DFT results

* α-cristobalite SiO2(101) with 4.9 single silanols per nm², band of the umbrella of CH3 bonded to Si (3 modes per cell) at the reacting site after the step O-H* + SiMe3(NMe2) → O-SiMe3* + HNMe2, 1.6 nm² cell: r2SCAN+rVV10 (remark: not checked against measurements; the product may have lower forms) IR band intensity per simulation cell (electric field along the surface normal) 19 km/mol
* Si(100)-(2×1) with coadsorbed OH and H (one pair per dimer, all OH along one edge of the dimer row), band of the antisymmetric Mo-O stretch of O bonded to Mo (one mode per cell) at the reacting site before the step O-H* + O-MoO2Cl* → (O)2MoO2* + HCl (earlier: MoO2Cl2 binds at O-H and loses Cl as HCl), computational cell 1.2 nm² in area: r2SCAN+rVV10 (remark: not checked against measurements) IR band intensity per simulation cell (electric field along the surface normal) 40 km/mol